{"compound": "AlNb2Mo2W", "space_group": "#8", "method": "DFT (LDA)", "remark": "doubtful: it includes the strain energy of another functional's geometry", "enthalpy of mixing ΔH_mix from the Cmmm end members AlNb2Mo3 and AlNb2W3 [meV per atom]": 4.894}